First-principles data

Formula  System  Method  Remark  Result
W(110), with half a layer of O in threefold hollows (2×1)  reaction Hf(NMe2)4 → Hf(NMe2)3* + NMe2* (dissociative adsorption), 1.13 nm² cell  r²SCAN+rVV10  crowded by its periodic images; the saddle covers only a later part of the step  ZPVE correction to the barrier height, referenced to the path's starting point -0.01 eV; ZPE correction to the transition state energy, referenced to the separated reactants 0.02 eV
methylated amorphous SiO2 with 2.8 × 10¹⁴ Si-CH3/cm² and 1.4 × 10¹⁴ OH/cm² (SiOCH model)  reaction O-[C4H12NSi]* + Hf(NMe2)4 → O-Hf(NMe2)3* + [C4H12NSi]NMe2 (Hf(NMe2)4 = tetrakis(dimethylamido)hafnium) at a full inhibitor layer of bis(dimethylamino)dimethylsilane (bound by SiMe2(NMe2)2 + H* → SiC4H12N* + C2H7N; 0.7 per nm²), supercell area 1.45 nm², p_gas = 10 Pa  transition-state theory on r²SCAN+rVV10  not checked against measurements; one patch of a glass that a learned potential made; the slab may have a lower form; with estimated vibrations  log10(r_net / s⁻¹) per site at 150 °C, competing reactions neglected -21.4; log10(r_net / s⁻¹) per site at 250 °C, competing reactions neglected -18.4; log10(r_net / s⁻¹) per site at 350 °C, competing reactions neglected -16.3